Calculated properties

At the r2SCAN meta-GGA level, W2SiO6 in #14 shows a mean atomic volume of 12 Å³/atom.
According to HSE06+D3, Ga2PtSiS6 in #84 has a mean atomic volume of 20 Å³/atom.
At the r2SCAN meta-GGA level, GaMo3O6 in P-1 shows a mean atomic volume of 13 Å³/atom.
According to r²SCAN+D4, CNF5 in P1 has a mean atomic volume of 13 Å³/atom.
At the r²SCAN+U level, Ni2Rb2O5 in #5 shows a mean atomic volume of 17 Å³/atom.
According to r²SCAN+rVV10, V2AlAs3 in P21 has a mean atomic volume of 18 Å³/atom.
According to r2SCAN meta-GGA, Rh2BaGe2As4 in #14 has a mean atomic volume of 22 Å³/atom.
According to r2SCAN meta-GGA, ScHf3N5 in Pbam has a mean atomic volume of 12 Å³/atom.